Fe6 cluster adsorbed on monolayer MoTe2, most favorable adsorption geometry found, cluster unreacted with the surface by HSE06+D3(BJ)//r2SCAN+rVV10 (remark: the same calculation in r2SCAN+rVV10 missed its lab check; an atom lies within the surface; includes the cost of raising sunken adatoms to the surface; a larger cell may hold a lower, longer shape; the flat form isn't level) → per-atom dissociation energy of the supported cluster into isolated adatoms -0.62 eV